Computed values

When KCaI3 (space group Cmcm, #63) is calculated with r2SCAN+rVV10, the formation enthalpy is -1.80 eV atom⁻¹.

When CaHBr (space group P4/nmm, #129) is calculated with rev-vdW-DF2, the formation enthalpy is -1.43 eV atom⁻¹.

When TiPd3Zn2H (space group Cmmm) is calculated with r2SCAN, the volume per atom is 12.9 Å3/atom.

We ran r2SCAN on ZrRuH3 (space group Pm-3m, #221) and found that its density is 7.40 g/cm3, its E_compound − E_competing phases is 222 meV per atom, its cohesive energy is 4.03 eV atom⁻¹ and its electronic DOS g(EF) is 0.71 per eV per atom.

When Pb(HCO2)2 (space group P21212) is calculated with r2SCAN, the high-frequency dielectric constant ε∞ is 3.03, the lowest zone-center optical phonon frequency is 36 cm⁻¹ and the highest zone-centre vibrational frequency including the LO shift is 2991 cm⁻¹.

We ran strained cells' stresses (r2SCAN) on KLiS (space group P4/nmm, #129) and found that its longitudinal elastic constant cl (input to AMSET) is 56 GPa.

We ran r2SCAN on SrPdGe3 (space group I4mm, #107) and found that its frequency of the highest optical mode at q = 0 neglecting LO–TO splitting is 218 cm⁻¹, its min. optical phonon freq. is 96 cm⁻¹ and its Sr vibrational wavenumber (in phase with its own images) is 106 cm⁻¹.

When BaMg2(AsO4)2 (space group R-3) (temperature: 300) is calculated with Boltzmann equation in r2SCAN, the BTE-calculated mean phonon thermal conductivity κph at 300 K using the r²SCAN functional is 3.37 W/m-K, the lattice thermal conductivity along the least conductive direction at 300 K (r2SCAN) is 1.68 W/m-K, the ratio of the largest to the smallest principal lattice thermal conductivity at 300 K calculated with r2SCAN is 2.5, the mean fractional phonon linewidth ⟨Γ/ω⟩ at T = 300 K from r²SCAN is 2.2 % and the relative coherence contribution to the lattice thermal conductivity at 300 K (BTE, r2SCAN) is 10 %.